{"formula": "Ti2W3 intermetallic", "sg": "R-3m", "case": "+3% (0001) biaxial strain", "xc": "MACE-MPA-0 (machine-learned potential)", "E(ε) − E(0) [meV per atom]": 27.87, "direction-averaged in-plane stress σip (positive for tension) [GPa]": 9.169}
{"formula": "Ca6S5Se", "sg": "C2/m", "case": "-3% uniaxial strain parallel to [100]", "xc": "vdW-DF3-opt2", "E(ε) − E(0) [meV per atom]": 6.077, "uniaxial stress (+ tensile, − compressive) [GPa]": -2.765}
{"formula": "WMo2S4Te2", "sg": "Cm", "case": "-1% uniaxial strain parallel to [010]", "xc": "r²SCAN+D3(BJ)", "E(ε) − E(0) [meV per atom]": 1.184, "uniaxial stress (+ tensile, − compressive) [GPa]": -1.878}
{"formula": "yttrium nickel telluride Y2Ni2Te", "sg": "P-6m2", "case": "+1% (0001) biaxial strain", "xc": "SevenNet-0 (machine-learned potential)", "E(ε) − E(0) [meV per atom]": 1.649, "direction-averaged in-plane stress σip (positive for tension) [GPa]": 1.169}
{"formula": "magnesium mercury zinc selenide MgHg2ZnSe4", "sg": "R3m", "case": "+1.6% uniaxial strain parallel to [0001]", "xc": "DFT-PBEsol", "E(ε) − E(0) [meV per atom]": 1.328, "uniaxial stress (+ tensile, − compressive) [GPa]": 1.018}
{"formula": "Si2CGe", "sg": "P-4m2", "case": "-1% uniaxial strain parallel to [100]", "xc": "DFT-HSE06", "E(ε) − E(0) [meV per atom]": 1.144, "uniaxial stress (+ tensile, − compressive) [GPa]": -2.446}
{"formula": "kesterite-type MgCu2SnSe4", "case": "+4.5% shear deformation between [110] and [001]", "xc": "optB88-vdW", "E(ε) − E(0) [meV per atom]": 4.134, "tangential stress [GPa]": 1.130}
{"formula": "cadmium zinc tin selenide CdZnSnSe4", "sg": "I-4", "case": "+1% (001) biaxial strain", "xc": "PBEsol+D3(BJ)", "E(ε) − E(0) [meV per atom]": 0.703, "direction-averaged in-plane stress σip (positive for tension) [GPa]": 0.451}
{"formula": "palladium platinum tin sulfide PdPtSn2S8", "sg": "P-1", "case": "+3.6% (100) biaxial strain", "xc": "rev-vdW-DF2", "E(ε) − E(0) [meV per atom]": 26.34, "direction-averaged in-plane stress σip (positive for tension) [GPa]": 5.340}
{"formula": "GeBiTe2Se", "sg": "C2", "case": "+1% (001) biaxial strain", "xc": "rVV10", "E(ε) − E(0) [meV per atom]": 1.296, "direction-averaged in-plane stress σip (positive for tension) [GPa]": 0.624}
{"formula": "SO3", "sg": "P2_1/c", "case": "+3% (010) biaxial strain", "xc": "r²SCAN+rVV10", "E(ε) − E(0) [meV per atom]": 1.930, "direction-averaged in-plane stress σip (positive for tension) [GPa]": 0.695}
{"formula": "gadolinium tantalum oxide GdTaO4", "sg": "P2/c", "case": "+2% (001) biaxial strain", "xc": "PET-OMat-S (machine-learned potential)", "E(ε) − E(0) [meV per atom]": 6.855, "direction-averaged in-plane stress σip (positive for tension) [GPa]": 4.044}
{"formula": "B2AsN", "sg": "P-4m2", "case": "+1.5% (001) biaxial strain", "xc": "GFN1-xTB (tight binding)", "E(ε) − E(0) [meV per atom]": 5.626, "direction-averaged in-plane stress σip (positive for tension) [GPa]": 6.153}
{"formula": "tetragonal AgGaS2", "case": "+2.4% uniaxial strain parallel to [110]", "xc": "MACE-MPA-0 (machine-learned potential)", "E(ε) − E(0) [meV per atom]": 2.117, "uniaxial stress (+ tensile, − compressive) [GPa]": 1.263}
{"formula": "scandium aluminum nitride ScAl2N3", "sg": "I-4m2", "case": "-2.25% uniaxial strain parallel to [100]", "xc": "GAM", "E(ε) − E(0) [meV per atom]": 4.803, "uniaxial stress (+ tensile, − compressive) [GPa]": -5.957}
{"formula": "CuCd2GaSe4", "sg": "I-4", "case": "-3.6% biaxial strain in the (110) plane, other dimensions held", "xc": "DFT-r2SCAN", "E(ε) − E(0) [meV per atom]": 29.40, "direction-averaged in-plane stress σip (positive for tension) [GPa]": -5.615}
{"formula": "aluminum telluride AlTe", "sg": "R-3m", "case": "+1.5% (0001) biaxial strain", "xc": "PBEsol+D3", "E(ε) − E(0) [meV per atom]": 3.071, "direction-averaged in-plane stress σip (positive for tension) [GPa]": 1.165}
{"formula": "Sc3AlN4", "sg": "I4/mmm", "case": "+1% biaxial strain in the (001) plane", "xc": "mBEEF", "E(ε) − E(0) [meV per atom]": 2.842, "direction-averaged in-plane stress σip (positive for tension) [GPa]": 3.926}
{"formula": "Sn5SSe3Te", "sg": "R3m", "case": "+1.5% strain along [0001], no Poisson relaxation", "xc": "DFT (LDA)", "remark": "doubtful: a control may not isolate what it is meant to, or may not be quite as described", "E(ε) − E(0) [meV per atom]": 1.070, "uniaxial stress (+ tensile, − compressive) [GPa]": 0.742}
{"formula": "zinc-blende CdSe", "sg": "F-43m", "case": "+1% (110) biaxial strain", "xc": "bond-order (force field)", "E(ε) − E(0) [meV per atom]": 1.531, "direction-averaged in-plane stress σip (positive for tension) [GPa]": 0.859}
{"formula": "Cd3In2GaP3Se3", "sg": "Cm", "case": "-0.8% (010) biaxial strain", "xc": "DFT-r2SCAN", "E(ε) − E(0) [meV per atom]": 1.203, "direction-averaged in-plane stress σip (positive for tension) [GPa]": -0.931}
{"formula": "francium lutetium silver bromide Fr2LuAgBr6", "sg": "Fm-3m", "case": "-1.5% uniaxial strain parallel to [110]", "xc": "DFT-r2SCAN", "E(ε) − E(0) [meV per atom]": 0.686, "uniaxial stress (+ tensile, − compressive) [GPa]": -0.427}
{"formula": "palladium selenide PdSe2", "sg": "Pbca", "case": "+1% uniaxial strain parallel to [100]", "xc": "DFT-PBEsol", "E(ε) − E(0) [meV per atom]": 0.034, "uniaxial stress (+ tensile, − compressive) [GPa]": 0.275}
{"formula": "Al3GaP2As2", "sg": "Amm2", "case": "+1.6% uniaxial strain parallel to [100]", "xc": "r²SCAN-L", "E(ε) − E(0) [meV per atom]": 3.058, "uniaxial stress (+ tensile, − compressive) [GPa]": 1.820}